With DFT (PBE), we obtain for Ta4CN (P312) a density of electronic states g(E) within roughly 0.4 eV on either side of the Fermi level of 0.321 states/eV per atom.